Calculated properties

formula; space group; system; theory; remark; smallest-magnitude principal value of the ¹³C hyperfine tensor [MHz]; A(¹³C) principal value (second largest in magnitude) [MHz]; largest-magnitude principal component of the carbon-13 HFC tensor [MHz]; core contribution to A_iso(¹³C) [MHz]
4H-CSi; P63mc; Fe-for-Si substitution (FeSi), 4H polytype, charge +2, spin 1, on the hexagonal site of Si, about C3v symmetry, nucleus: C with 4 Si at 1.87 to 1.90 Å, 3.61 Å from the atom with the most spin, mean of 9 alike; hybrid DFT (HSE06); may be spin-contaminated; -0.12; 0.20; 1.82; 0.17